Relaxed structures from a DFT study of Zn on Ga's site at the P core of the 30° Shockley partial in GaP (F-43m)

They can include metastable forms and reference structures, such as a clean host or a free molecule. Learned potentials proposed many of the starting structures, and made any amorphous part.

The defect in the dipole's cell (Ga287P288Zn, charge +1), relaxed in r2SCAN:
576
Lattice="20.6184 -18.908 0.9328 19.5518 18.908 -0.8187 0 0 15.4207" pbc="T T T"
P 12.014 9.041 -0.344
Ga 27.621 9.833 -0.27
P 16.529 5.893 -0.173
Ga 25.432 6.684 -0.19
P 18.736 9.033 -0.158
P 25.41 9.035 -0.197
Ga 14.257 9.815 -0.227
Ga 20.961 9.816 -0.15
P 14.283 12.187 -0.207
P 21.068 2.742 -0.056
Ga 16.582 3.532 -0.106
Ga 23.277 3.535 -0.081
P 23.221 5.89 -0.136
Ga 18.756 6.672 -0.141
P 20.966 12.175 -0.122
Ga 16.526 12.965 -0.133
Ga 23.187 12.962 -0.146
P 16.586 15.332 -0.054
P 23.21 15.319 -0.078
Ga 14.6 0.376 0.049
Ga 18.833 16.131 -0.026
P 18.973 -0.398 0.077
Ga 21.185 0.385 0.065
Ga 25.837 -2.757 0.245
P 12.461 -0.434 0.171
Ga 12.496 -2.774 0.275
P 28.167 -6.679 0.393
P 30.423 -3.466 0.392
Ga 10.318 -6.043 0.452
Ga 30.406 -5.866 0.484
P 10.352 -3.737 0.46
P 8.072 -6.738 0.574
Ga 5.865 -2.786 0.688
Ga 32.695 -2.781 0.778
P 5.894 -0.413 0.816
Ga 3.754 0.422 0.919
P 32.962 -0.406 1.096
P 39.627 -0.406 1.055
Ga 37.429 0.404 1.107
P 4.059 2.769 1.148
Ga 6.339 3.527 1.219
P 6.387 5.895 1.318
Ga 33.221 3.646 1.393
Ga 30.981 0.642 1.512
P 33.212 5.978 1.459
Ga 8.644 6.65 1.501
P 9.236 -0.593 1.631
P 10.971 2.686 1.609
P 30.994 2.923 1.592
Ga 28.759 6.73 1.622
P 28.749 9.071 1.639
Ga 10.893 9.841 1.56
Ga 13.173 3.519 1.724
P 13.162 5.89 1.657
P 26.558 5.913 1.733
Ga 15.393 6.673 1.738
P 15.384 9.039 1.714
Ga 24.294 9.816 1.739
P 17.718 2.744 1.845
Ga 26.592 3.562 1.776
P 19.879 5.887 1.796
Ga 22.098 6.673 1.788
P 22.075 9.03 1.774
Ga 17.618 9.818 1.766
P 17.635 12.182 1.796
P 24.292 12.168 1.764
Ga 19.867 12.968 1.816
P 24.403 2.748 1.853
Ga 19.936 3.529 1.857
P 19.916 15.33 1.892
Ga 22.147 16.13 1.877
P 15.642 -0.398 2.04
P 22.343 -0.403 1.994
P 28.994 -0.387 1.983
Zn 11.315 0.382 2.033
Ga 17.848 0.388 2
Ga 24.551 0.393 1.969
P 18.014 -16.137 2.105
Ga 20.245 -15.34 2.079
P 20.24 -3.541 2.115
Ga 15.769 -2.752 2.137
Ga 22.462 -2.761 2.121
P 20.301 -12.98 2.158
Ga 15.884 -12.163 2.208
Ga 22.537 -12.198 2.171
P 15.874 -9.815 2.239
P 22.555 -9.834 2.202
Ga 24.793 -9.057 2.248
Ga 18.097 -9.034 2.2
P 18.072 -6.679 2.188
P 24.786 -6.688 2.226
Ga 20.295 -5.899 2.175
P 13.566 -3.553 2.226
P 26.993 -3.533 2.214
Ga 13.613 -5.904 2.263
Ga 27.023 -5.907 2.297
Ga 9.185 -2.86 2.3
Ga 29.236 -2.755 2.27
P 29.277 -9.872 2.394
Ga 11.42 -9.062 2.369
P 11.406 -6.719 2.399
P 31.529 -6.679 2.448
Ga 6.955 -5.957 2.511
Ga 33.78 -5.93 2.643
P 6.974 -3.614 2.56
Ga 7.241 0.364 2.608
P 33.826 -3.554 2.717
Ga 36.092 -2.781 2.809
P 2.726 -0.41 2.854
Ga 0.534 0.404 2.907
P 36.265 -0.407 3.006
Ga 34.094 0.455 3.065
P 7.503 2.695 3.13
P 34.25 2.804 3.306
Ga 9.792 3.437 3.45
Ga 32.108 6.731 3.415
Ga 29.848 3.653 3.549
P 9.77 5.834 3.463
P 29.879 5.98 3.541
P 12.013 9.036 3.514
Ga 12.009 6.651 3.558
Ga 14.254 9.819 3.629
Ga 27.63 9.842 3.578
P 14.338 2.732 3.693
P 27.698 2.784 3.719
Ga 16.568 3.519 3.749
P 16.523 5.884 3.681
P 23.224 5.894 3.715
Ga 18.752 6.668 3.715
Ga 25.435 6.692 3.665
P 18.737 9.031 3.696
P 25.415 9.044 3.656
Ga 20.964 9.818 3.705
P 14.275 12.194 3.651
P 20.978 12.18 3.732
Ga 16.518 12.967 3.722
Ga 23.203 12.971 3.707
P 21.071 2.743 3.793
Ga 23.277 3.538 3.772
P 16.569 15.334 3.802
P 23.256 15.334 3.775
Ga 18.813 16.129 3.828
P 19.006 -0.402 3.917
P 25.661 -0.406 3.929
Ga 14.444 0.374 3.944
Ga 21.207 0.387 3.903
Ga 27.836 0.444 3.883
P 21.334 -16.139 4.001
Ga 23.579 -15.345 4.015
Ga 19.112 -2.758 4.032
P 12.225 -0.427 4.047
Ga 16.932 -15.327 4.05
P 16.967 -12.97 4.124
P 23.643 -12.984 4.102
Ga 19.196 -12.186 4.093
P 19.204 -9.827 4.125
Ga 21.435 -9.046 4.126
P 21.417 -6.685 4.111
Ga 16.954 -5.901 4.117
Ga 23.649 -5.91 4.139
P 16.902 -3.547 4.059
P 23.6 -3.546 4.071
Ga 25.829 -2.767 4.11
Ga 25.89 -12.211 4.168
P 25.915 -9.841 4.19
Ga 14.763 -9.042 4.18
P 14.739 -6.694 4.173
Ga 12.446 -2.749 4.153
P 12.547 -9.842 4.262
Ga 28.158 -9.064 4.297
P 28.165 -6.681 4.253
Ga 10.261 -5.886 4.312
Ga 30.406 -5.879 4.347
P 10.223 -3.506 4.319
P 30.423 -3.48 4.269
P 8.063 -6.718 4.425
Ga 5.939 -2.79 4.532
Ga 32.694 -2.774 4.644
P 6.188 -0.424 4.62
Ga 3.947 0.392 4.741
P 39.554 -0.407 4.911
P 32.938 -0.397 4.967
Ga 37.359 0.409 4.969
P 4.092 2.756 4.994
Ga 6.358 3.519 5.048
P 6.396 5.89 5.162
Ga 33.212 3.643 5.276
P 33.208 5.976 5.331
Ga 8.646 6.653 5.349
Ga 10.893 9.842 5.417
Ga 30.96 0.644 5.451
P 10.944 2.659 5.497
P 30.982 2.926 5.474
P 13.148 5.867 5.516
Ga 28.752 6.736 5.487
P 28.745 9.075 5.488
Ga 13.187 3.493 5.59
P 19.882 5.887 5.649
P 26.551 5.917 5.588
Ga 15.386 6.66 5.591
Ga 22.101 6.672 5.642
P 15.379 9.029 5.566
P 22.076 9.029 5.628
Ga 17.615 9.813 5.619
Ga 24.294 9.813 5.594
P 17.635 12.178 5.645
P 24.289 12.165 5.624
P 17.725 2.744 5.693
P 24.389 2.747 5.708
Ga 19.942 3.529 5.709
Ga 26.577 3.568 5.652
Ga 19.868 12.967 5.665
P 19.92 15.33 5.734
Ga 22.151 16.135 5.715
P 15.679 -0.407 5.835
Ga 17.876 0.388 5.822
Ga 24.509 0.392 5.832
Ga 20.233 -15.339 5.936
P 22.312 -0.407 5.851
P 28.969 -0.394 5.854
P 17.997 -16.137 5.966
P 20.294 -12.98 6.014
Ga 22.529 -12.193 6.028
P 18.068 -6.682 6.048
Ga 20.292 -5.903 6.033
P 20.234 -3.545 5.974
Ga 15.779 -2.761 5.978
Ga 22.454 -2.765 5.978
Ga 11.21 0.344 6.037
Ga 15.88 -12.166 6.071
P 15.871 -9.817 6.101
P 22.551 -9.832 6.058
Ga 24.789 -9.057 6.106
Ga 18.095 -9.037 6.059
P 24.782 -6.69 6.083
Ga 13.621 -5.922 6.106
P 13.58 -3.574 6.05
P 26.985 -3.537 6.076
Ga 29.228 -2.761 6.144
Ga 11.42 -9.069 6.19
P 11.408 -6.727 6.187
Ga 27.019 -5.91 6.157
P 29.278 -9.871 6.25
P 31.528 -6.68 6.31
Ga 6.952 -5.967 6.376
Ga 9.166 -2.885 6.369
Ga 33.775 -5.916 6.504
P 6.954 -3.624 6.452
P 33.814 -3.539 6.589
P 2.753 -0.401 6.637
Ga 36.081 -2.774 6.67
Ga 0.551 0.404 6.705
Ga 7.094 0.399 6.673
P 36.228 -0.402 6.881
Ga 34.036 0.444 7.005
P 7.466 2.731 7.006
P 9.17 -0.596 7.061
P 34.236 2.798 7.183
Ga 9.767 3.45 7.339
P 9.766 5.838 7.316
Ga 32.091 6.749 7.282
Ga 29.847 3.648 7.446
P 29.867 5.984 7.398
Ga 12.009 6.652 7.416
P 12.014 9.035 7.369
Ga 27.621 9.832 7.432
P 16.531 5.892 7.535
Ga 25.43 6.685 7.527
P 25.409 9.036 7.513
Ga 14.256 9.817 7.481
P 14.281 12.19 7.499
P 14.372 2.735 7.554
P 27.689 2.781 7.572
Ga 16.593 3.533 7.602
Ga 23.274 3.534 7.635
P 23.22 5.89 7.572
Ga 18.759 6.672 7.569
P 18.737 9.032 7.551
Ga 20.963 9.815 7.559
P 20.967 12.175 7.587
Ga 16.525 12.967 7.572
Ga 23.189 12.961 7.562
P 16.585 15.332 7.647
P 23.211 15.319 7.63
Ga 27.797 0.435 7.738
P 21.066 2.741 7.652
Ga 18.831 16.132 7.677
P 21.34 -16.14 7.845
P 18.976 -0.401 7.782
P 25.624 -0.405 7.769
Ga 14.632 0.389 7.769
Ga 21.185 0.384 7.767
Ga 16.915 -15.332 7.914
Ga 23.586 -15.348 7.857
P 23.645 -12.987 7.948
P 23.592 -3.551 7.925
P 16.889 -3.543 7.918
Ga 19.104 -2.757 7.889
P 12.477 -0.445 7.872
P 16.964 -12.975 7.984
Ga 19.192 -12.19 7.952
Ga 25.893 -12.221 8.016
P 19.204 -9.831 7.981
P 25.916 -9.848 8.043
Ga 14.754 -9.039 8.04
Ga 21.433 -9.05 7.983
P 14.728 -6.689 8.035
P 21.416 -6.69 7.967
Ga 16.946 -5.899 7.975
Ga 23.645 -5.912 7.995
Ga 12.501 -2.807 7.992
Ga 25.815 -2.762 7.967
P 12.528 -9.812 8.121
P 28.164 -6.683 8.11
P 30.425 -3.472 8.132
Ga 28.158 -9.066 8.153
Ga 10.319 -6.053 8.159
Ga 30.404 -5.867 8.205
P 10.349 -3.742 8.166
P 8.072 -6.738 8.278
Ga 5.867 -2.791 8.393
Ga 32.693 -2.711 8.521
P 5.908 -0.415 8.523
Ga 3.76 0.42 8.624
P 39.62 -0.405 8.745
Ga 37.419 0.403 8.797
P 32.844 -0.351 8.892
P 4.062 2.768 8.857
Ga 6.338 3.532 8.925
P 6.386 5.897 9.028
Ga 33.163 3.625 9.145
P 33.203 5.966 9.182
Ga 8.643 6.647 9.211
P 9.216 -0.604 9.326
P 10.985 2.69 9.337
P 30.952 2.896 9.333
Ga 28.746 6.753 9.338
P 28.742 9.089 9.346
Ga 10.893 9.842 9.273
Ga 13.214 3.518 9.444
P 13.16 5.884 9.369
P 26.554 5.912 9.447
Ga 15.396 6.669 9.447
P 15.383 9.035 9.421
Ga 24.296 9.818 9.45
Ga 26.594 3.557 9.519
P 19.882 5.888 9.506
Ga 22.102 6.674 9.501
P 22.077 9.031 9.484
Ga 17.618 9.816 9.475
P 17.634 12.181 9.502
P 24.294 12.172 9.474
Ga 19.866 12.968 9.524
P 28.883 -0.395 9.648
P 17.724 2.745 9.556
P 24.397 2.748 9.568
Ga 19.943 3.529 9.57
P 19.915 15.33 9.597
Ga 22.146 16.129 9.585
P 22.317 -0.407 9.705
Ga 11.311 0.367 9.719
Ga 17.868 0.39 9.712
Ga 24.514 0.392 9.689
P 18.009 -16.14 9.814
Ga 20.239 -15.343 9.786
P 20.235 -3.546 9.826
Ga 15.782 -2.757 9.848
Ga 22.454 -2.765 9.834
P 15.66 -0.4 9.752
P 20.298 -12.983 9.868
Ga 15.871 -12.171 9.926
Ga 22.533 -12.201 9.881
P 22.551 -9.838 9.913
Ga 18.094 -9.04 9.911
P 18.07 -6.685 9.899
P 24.777 -6.696 9.937
Ga 20.292 -5.904 9.887
P 13.577 -3.56 9.939
P 26.969 -3.544 9.928
Ga 30.933 0.636 9.946
P 15.872 -9.822 9.952
Ga 24.787 -9.062 9.959
Ga 13.617 -5.914 9.975
Ga 27.01 -5.91 10.01
Ga 9.195 -2.889 10.019
Ga 29.194 -2.726 9.975
P 29.279 -9.875 10.106
Ga 11.42 -9.06 10.082
P 11.407 -6.717 10.11
P 31.533 -6.68 10.161
Ga 6.958 -5.958 10.22
P 6.975 -3.609 10.27
Ga 7.213 0.385 10.337
Ga 33.783 -5.922 10.35
P 33.839 -3.553 10.424
Ga 36.105 -2.78 10.517
P 2.728 -0.409 10.556
Ga 0.534 0.404 10.603
P 36.329 -0.418 10.709
Ga 34.147 0.378 10.785
P 7.501 2.704 10.843
P 34.252 2.762 11.016
Ga 32.098 6.74 11.13
Ga 9.789 3.43 11.2
P 9.773 5.826 11.171
P 12.014 9.033 11.224
Ga 29.878 3.713 11.269
P 29.86 6.03 11.254
Ga 12.012 6.649 11.274
Ga 14.256 9.814 11.337
Ga 27.628 9.848 11.292
P 14.35 2.737 11.416
P 27.727 2.764 11.428
P 16.525 5.886 11.393
P 23.226 5.894 11.429
Ga 18.755 6.67 11.426
Ga 25.437 6.693 11.379
P 18.737 9.033 11.407
P 25.415 9.046 11.369
Ga 20.965 9.819 11.415
P 14.279 12.186 11.355
P 20.977 12.182 11.442
Ga 16.521 12.963 11.432
Ga 23.203 12.972 11.418
P 21.074 2.744 11.509
Ga 16.583 3.523 11.464
Ga 23.281 3.537 11.49
P 16.577 15.327 11.51
P 23.254 15.336 11.484
Ga 18.818 16.127 11.538
P 19.013 -0.402 11.635
P 25.612 -0.407 11.644
Ga 21.213 0.388 11.625
Ga 27.797 0.386 11.586
P 21.335 -16.139 11.707
Ga 23.579 -15.345 11.724
Ga 19.117 -2.759 11.745
Ga 14.474 0.384 11.65
Ga 16.912 -15.337 11.759
P 16.967 -12.977 11.834
P 23.643 -12.984 11.811
Ga 19.193 -12.19 11.803
P 19.203 -9.83 11.836
Ga 21.432 -9.049 11.837
P 21.413 -6.689 11.823
Ga 16.958 -5.902 11.828
Ga 23.643 -5.913 11.85
P 23.588 -3.553 11.783
P 16.907 -3.548 11.772
Ga 25.812 -2.761 11.82
P 12.23 -0.414 11.762
Ga 25.889 -12.209 11.879
P 25.917 -9.839 11.899
Ga 14.765 -9.042 11.891
P 14.743 -6.695 11.885
Ga 12.444 -2.765 11.855
P 12.549 -9.833 11.975
Ga 28.16 -9.057 12.005
P 28.171 -6.674 11.958
Ga 10.263 -5.888 12.027
Ga 30.41 -5.849 12.049
P 10.223 -3.504 12.041
P 30.44 -3.451 11.96
P 8.062 -6.712 12.138
Ga 5.938 -2.79 12.247
P 6.179 -0.423 12.34
Ga 32.731 -2.745 12.354
Ga 31.012 0.633 12.442
Ga 3.935 0.394 12.453
P 39.586 -0.411 12.618
P 33.064 -0.413 12.727
Ga 37.401 0.405 12.67
P 4.09 2.757 12.704
Ga 6.355 3.521 12.773
P 6.396 5.893 12.871
Ga 33.195 3.631 12.962
P 33.215 5.97 13.032
P 31.001 2.878 13.134
Ga 8.646 6.656 13.059
Ga 10.893 9.847 13.124
P 10.94 2.663 13.224
P 13.148 5.867 13.23
Ga 28.748 6.754 13.199
P 28.743 9.09 13.207
Ga 13.187 3.492 13.315
Ga 26.599 3.557 13.335
P 26.555 5.913 13.3
Ga 15.387 6.66 13.305
P 15.38 9.029 13.277
P 22.075 9.03 13.34
Ga 17.616 9.812 13.331
Ga 24.294 9.814 13.306
P 24.287 12.166 13.336
P 17.727 2.746 13.41
P 24.402 2.749 13.424
Ga 19.943 3.531 13.423
P 19.883 5.889 13.361
Ga 22.102 6.673 13.354
P 17.635 12.178 13.358
Ga 19.867 12.967 13.377
P 19.919 15.33 13.448
Ga 22.15 16.135 13.429
P 15.682 -0.405 13.545
P 29.085 -0.339 13.483
Ga 17.878 0.39 13.532
Ga 20.235 -15.338 13.643
P 22.32 -0.404 13.58
Ga 24.52 0.393 13.559
P 18.006 -16.138 13.667
P 20.298 -12.978 13.723
Ga 22.532 -12.191 13.738
Ga 20.293 -5.901 13.745
P 20.236 -3.543 13.689
Ga 15.778 -2.76 13.686
Ga 22.456 -2.762 13.693
Ga 15.88 -12.165 13.776
P 15.875 -9.815 13.812
P 22.554 -9.829 13.767
Ga 24.792 -9.053 13.815
Ga 18.097 -9.035 13.769
P 18.07 -6.68 13.76
P 24.788 -6.685 13.791
Ga 13.621 -5.916 13.811
P 13.579 -3.568 13.758
P 26.998 -3.525 13.773
Ga 29.229 -2.689 13.806
Ga 11.187 0.35 13.79
Ga 11.42 -9.061 13.9
P 11.409 -6.721 13.901
Ga 27.025 -5.897 13.859
P 29.279 -9.868 13.954
P 31.531 -6.674 14.01
Ga 6.951 -5.967 14.093
Ga 9.159 -2.877 14.095
Ga 33.784 -5.932 14.21
P 6.95 -3.625 14.167
P 33.839 -3.563 14.286
Ga 36.101 -2.778 14.381
P 2.75 -0.401 14.353
Ga 0.55 0.405 14.423
Ga 7.088 0.403 14.395
P 36.312 -0.412 14.597
Ga 34.142 0.438 14.638
P 7.471 2.735 14.719
P 9.151 -0.599 14.79
P 34.261 2.793 14.864
P 9.762 5.851 15.02
Ga 32.099 6.754 14.972
Ga 9.778 3.466 15.083
Ga 29.881 3.638 15.059
P 29.881 5.977 15.098
Ga 12.007 6.658 15.129
P 14.366 2.732 15.27
P 27.719 2.786 15.274
Ga 27.896 0.439 15.371
P 25.7 -0.397 15.484
P 21.339 -16.139 15.555
Ga 16.931 -15.328 15.615
Ga 23.585 -15.347 15.57
P 16.886 -3.538 15.63
P 23.607 -3.542 15.636
Ga 19.101 -2.754 15.601
P 16.973 -12.971 15.689
P 23.646 -12.985 15.659
Ga 19.199 -12.185 15.66
Ga 25.895 -12.219 15.729
P 19.209 -9.827 15.691
Ga 14.755 -9.033 15.746
Ga 21.438 -9.044 15.693
P 14.726 -6.682 15.744
P 21.423 -6.684 15.678
Ga 16.945 -5.894 15.685
Ga 23.653 -5.905 15.703
P 12.531 -9.808 15.828
P 25.918 -9.846 15.752
Ga 28.16 -9.064 15.86
